DFT results

1. non-crystalline Si2N2O, reaction Si-O + HF → Si-F + H-O of one molecule with one Si-O bond, in the product state for one 1.63 Å bond selected for its low-energy transition state, attacked Si coordinated to 3 O and 1 N, leaving O to 2 Si at 120° to that bond: r²SCAN+rVV10 (remark: a learned potential made the glass; the attacked bond doesn't fully break) distance from the attacked Si to the leaving O 1.90 Å, distance from the attacked Si to the molecule's F 1.63 Å, distance from the molecule's F to the transferred H 2.33 Å, distance from the leaving O to the transferred H 0.99 Å
2. porous low-k organosilicate glass (SiCOH) with two methyl groups per three Si atoms (simulated as Si27C18O45H54), reaction Si-O + NH3 → Si-NH2 + H-O of one molecule with one Si-O bond, single representative site, Si-O length 1.62 Å, attacked Si coordination 3 O + 1 C, leaving O coordination 2 Si, Si-O-Si angle 141 deg, intact molecule beside the bond: r²SCAN+rVV10 (remark: the glass is a bond-switching model) distance from the attacked Si to the leaving O 1.63 Å, distance from the attacked Si to the molecule's N 4.06 Å, distance from the molecule's N to the transferred H 1.02 Å, distance from the leaving O to the transferred H 2.55 Å
3. non-crystalline Na2Si2O5, reaction Si-O + H2O → Si-OH + H-O of one molecule with one Si-O bond, at one 1.56 Å bond picked as typical, with the attacked Si bonded to 4 O, and the leaving O to 1 Si and 3 Na at angles of 112°, 113° and 144° to the bond, with the molecule beside it, before it reacts: r²SCAN+rVV10 (remark: a learned potential made the glass; other bonds change too) distance from the attacked Si to the leaving O 1.56 Å, distance from the attacked Si to the molecule's O 4.91 Å, distance from the molecule's O to the transferred H 0.98 Å, distance from the leaving O to the transferred H 3.10 Å
4. non-crystalline Si4O5N2, reaction Si-O + HF → Si-F + H-O of one molecule with one Si-O bond, in the product state for one 1.64 Å bond selected for its low-energy transition state, attacked Si coordinated to 3 O and 1 N, leaving O to 2 Si at 94° to that bond: r²SCAN+rVV10 (remark: a learned potential made the glass) distance from the attacked Si to the leaving O 2.70 Å, distance from the attacked Si to the molecule's F 1.60 Å, distance from the molecule's F to the transferred H 2.56 Å, distance from the leaving O to the transferred H 0.97 Å
5. normal-density SiO2 continuous random network generated by bond switching, reaction Si-O + NH3 → Si-NH2 + H-O of one molecule with one Si-O bond, initial state with the molecule next to one representative site: d(Si–O) = 1.61 Å, ∠Si–O–Si = 146°, attacked Si neighbors 4 O, leaving O neighbors 2 Si: r²SCAN+rVV10 (remark: the glass is a bond-switching model; other bonds change too) distance from the attacked Si to the leaving O 1.61 Å, distance from the attacked Si to the molecule's N 3.53 Å, distance from the molecule's N to the transferred H 1.01 Å, distance from the leaving O to the transferred H 2.05 Å
6. organosilicate glass (SiCOH) with CH2 as a quarter of its bridges (modelled as Si32C16O48H32), reaction Si-O + HCl → Si-Cl + H-O of one molecule with one Si-O bond, at one 1.63 Å bond picked for a low transition state, with the attacked Si bonded to 3 O and 1 C, and the leaving O to 2 Si at an angle of 130° to the bond, with the molecule beside it, before it reacts: r²SCAN+rVV10 (remark: the glass is a bond-switching model) distance from the attacked Si to the leaving O 1.63 Å, distance from the attacked Si to the molecule's Cl 5.65 Å, distance from the molecule's Cl to the transferred H 1.31 Å, distance from the leaving O to the transferred H 4.89 Å
7. amorphous SiO2 with one OH group to six Si (modelled as Si36O75H6), reaction Si-OH + HCl → Si-Cl + H2O of one molecule with one Si-OH bond, at one 1.62 Å bond picked as typical, with the attacked Si bonded to 4 O, and the leaving O to 1 H and 1 Si at an angle of 115° to the bond, at the transition state: r²SCAN+rVV10 (remark: the glass is a bond-switching model; leaves out any barrier to the bond's final parting) distance from the attacked Si to the leaving O 1.76 Å, distance from the attacked Si to the molecule's Cl 2.44 Å, distance from the molecule's Cl to the transferred H 1.90 Å, distance from the leaving O to the transferred H 1.01 Å
8. non-crystalline Al2SiO5, reaction Si-O + NH3 → Si-NH2 + H-O of one molecule with one Si-O bond, at one 1.61 Å bond picked for a low transition state, with the attacked Si bonded to 4 O, and the leaving O to 1 Si and 1 Al at an angle of 122° to the bond, at the transition state: r²SCAN+rVV10 (remark: a learned potential made the glass; other bonds change too; the attacked bond doesn't fully break) distance from the attacked Si to the leaving O 1.70 Å, distance from the attacked Si to the molecule's N 2.50 Å, distance from the molecule's N to the transferred H 1.85 Å, distance from the leaving O to the transferred H 0.99 Å
9. amorphous silicon oxyfluoride (SiOF) whose F atomic fraction is 7% (represented by Si36F8O68), reaction Si-O + HCl → Si-Cl + H-O of one molecule with one Si-O bond, initial state with the molecule next to one 1.62 Å bond chosen for a low-lying TS, where the attacked Si has 4 O neighbors and the leaving O has 2 Si, at 131° to that bond: r²SCAN+rVV10 (remark: the glass is a bond-switching model) distance from the attacked Si to the leaving O 1.64 Å, distance from the attacked Si to the molecule's Cl 3.80 Å, distance from the molecule's Cl to the transferred H 1.29 Å, distance from the leaving O to the transferred H 1.91 Å
10. non-crystalline MgSiO3, reaction Si-O + H2O → Si-OH + H-O of one molecule with one Si-O bond, at one typical 1.62 Å bond of the attacked SiO4 unit, leaving O shared by 2 Si with a bond angle of 122°, transition-state values: r²SCAN+rVV10 (remark: a learned potential made the glass; other bonds change too; the highest of 2 saddles; the attacked bond doesn't fully break) distance from the attacked Si to the leaving O 1.75 Å, distance from the attacked Si to the molecule's O 2.33 Å, distance from the molecule's O to the transferred H 2.52 Å, distance from the leaving O to the transferred H 1.02 Å
11. organosilicate glass (SiCOH) with one methyl group to three Si (modelled as Si30C10O55H30), reaction Si-O + HF → Si-F + H-O of one molecule with one Si-O bond, at one 1.6 Å bond picked as typical, with the attacked Si bonded to 4 O, and the leaving O to 2 Si at an angle of 164° to the bond, with the molecule beside it, before it reacts: r²SCAN+rVV10 (remark: the glass is a bond-switching model) distance from the attacked Si to the leaving O 1.60 Å, distance from the attacked Si to the molecule's F 3.93 Å, distance from the molecule's F to the transferred H 0.95 Å, distance from the leaving O to the transferred H 3.65 Å
12. H-free amorphous silicon oxycarbide with 9 at.% C (Si42C10O64 model), reaction Si-O + HCl → Si-Cl + H-O of one molecule with one Si-O bond, single representative site, Si-O length 1.66 Å, attacked Si coordination 3 O + 1 C, leaving O coordination 2 Si, Si-O-Si angle 129 deg, intact molecule beside the bond: r²SCAN+rVV10 (remark: the glass is a bond-switching model) distance from the attacked Si to the leaving O 1.65 Å, distance from the attacked Si to the molecule's Cl 4.65 Å, distance from the molecule's Cl to the transferred H 1.29 Å, distance from the leaving O to the transferred H 3.56 Å